First-principles data

NaLi2CrO4 (#121) by PBEsol => polycrystalline transverse sound velocity 2.949 km/s, θD from the mean sound velocity 439.8 K
Ba2SrCa (#99) by HSE06 => DOS within ~0.2 eV of EF 0.875 states/eV per atom, ⟨vF⟩ 2.619 10⁵ m/s
Pt6Pd2B (#225) by HSE06 => DOS within ~0.4 eV of EF 0.982 states/eV per atom
SrNi2TeO6 (#146), neutral interstitial copper atom (Cu_i), 40-atom cell by r2SCAN0 => theoretical HOMO-LUMO energy gap ΔEHL 2.227 eV, total magnetization of the cell 1 μ_B, maximum local spin moment 1.757 μ_B
Mg6Pt5Ag, (001)-cut slab, about 14 Å thick ({101} on the underlying tetragonal axes), with In for the outermost Mg by PBEsol => DOS within ~0.2 eV of EF 0.299 states/eV per atom
MgCoPd6 (#123), cadmium dopant on a palladium site (Cd_Pd) (next to 4 Mg and 8 Pd), 1 in 24 by BEEF-vdW => DOS within ~0.4 eV of EF 1.003 states/eV per atom, degree of spin polarisation around EF -36.15 %, total magnetization of the cell 11.96 μ_B, maximum local spin moment 2.026 μ_B
AlBiS2(11-20) slab (#166), 7.0 Å film by r2SCAN => mean nearest-neighbour distance 2.412 Å, z_max − z_min of the slab's atomic positions 6.206 Å, shortest interatomic distance d_min 2.259 Å
TiPd4Al3(11-20) slab (#166), 6.5 Å film by r2SCAN => surface energy per unit area 1.4 J m-2
TiPo(10-10) slab (#194), 9.7 Å film by N12 => DOS within ~0.2 eV of EF 1.248 states/eV per atom
AlPSiS, neutral silicon antisite on the aluminum site (Si_Al) in a sheet, 48-atom cell by WC (remark: doubtful) => total magnetization of the cell 0.453 μ_B, maximum local spin moment 0.040 μ_B
2H-SiC (P63mc), W substituting for Si, 1 in 36 by HLE17 => total magnetization of the cell 2.014 μ_B, maximum local spin moment 1.580 μ_B
Ge2SeTe (Pmc21) by rev-vdW-DF2 => heat of formation -0.1 eV atom⁻¹
Co8Al (#139) by HSE06 => DOS within ~0.2 eV of EF 0.374 states/eV per atom, degree of spin polarisation around EF -40.59 %, maximum local spin moment 1.877 μ_B
LaRu2Zn2C (#123), nitrogen dopant on a carbon site (N_C), 1 in 4 by r2SCAN => DOS within ~0.4 eV of EF 0.433 states/eV per atom
Zr2Sn(001) slab (#139), 14.3 Å film by r2SCAN => WF 3.6 eV
Ti4CuGa5(110) slab (#83), 13.1 Å film by PBEsol => WF 3.7 eV
Sc3GaN4 (C2/m), (010) surface, 7.8 Å film by HSE06 => surface energy per unit area 2.8 J m-2
In7NAs6 (#160), neutral indium vacancy (V_In) (site 2 of 7), 42-atom cell by PBEsol (remark: doubtful: the moment doesn't fit the electron count, so bands are partly filled on this k-mesh) => theoretical HOMO-LUMO energy gap ΔEHL 0.000 eV
CoPdSb2(10-10) slab (#164), 17.1 Å film by HISS => theoretical electronic band gap 0.0 eV
CoNiAgAl3 (I4/mmm) by LDA => DOS within ~0.4 eV of EF 0.489 states/eV per atom
Sn3Ge8Si (#156), aluminum dopant on a silicon site (Al_Si), 1 in 4 by PBEsol+D3(BJ) (remark: doubtful: it includes the strain energy of another functional's geometry) => energy of substitution 0.0 eV
Sc2PAs (#166), selenium dopant on a phosphorus site (Se_P), 1 in 13 by r2SCAN+rVV10+SOC => DOS within ~0.4 eV of EF 0.124 states/eV per atom
Sn2CdTeS2 (#63) by HISS (remark: doubtful: the cell and its end members may not have kept one structure) => alloy formation enthalpy from the I4/mmm parent compounds Sn2CdS3 and Sn2CdTe3 57.98 meV/atom
LaCN2F (#63) by LDA => theoretical maximum bandgap in the neighbourhood of the Fermi energy 2.648 eV, theoretical HOMO-LUMO energy gap ΔEHL 2.648 eV
CdSiP2 (I-42d), (110) surface, 18.0 Å film by r2SCAN+D4 => valence band maximum below the vacuum level 5.7 eV
Sc8C5 (C2/m), neutral C vacancy (site 1 of 3), 26-atom cell by HSE06 => DOS within ~0.4 eV of EF 0.455 states/eV per atom
Sr3Sn2O7 (#63), indium dopant on a strontium site (In_Sr) (5-fold site), 1 in 6 by PBEsol0 => theoretical maximum bandgap in the neighbourhood of the Fermi energy 2.416 eV, theoretical HOMO-LUMO energy gap ΔEHL 0.000 eV
spinel MgV2O4 (#227) by r2SCAN (remark: not the ground state) => unit-cell parameter a 8.397 Å [experimental value: a = 8.413 Å (spinel)]
Ti3C2O(010) slab (#12), 13.6 Å film by PBEsol => DOS within ~0.2 eV of EF 0.414 states/eV per atom
Ba2Nb5O9 (P4/mmm) by WC => DOS within ~0.4 eV of EF 0.201 states/eV per atom
AgGeTaO5 (#15), neutral germanium vacancy (V_Ge), 32-atom cell by r2SCAN+rVV10 => theoretical maximum bandgap in the neighbourhood of the Fermi energy 2.997 eV, theoretical HOMO-LUMO energy gap ΔEHL 0.184 eV
SrRuIr2Ga4 (#166), barium dopant on a strontium site (Ba_Sr), 1 in 4 by HSE06 => energy of substitution 0.3 eV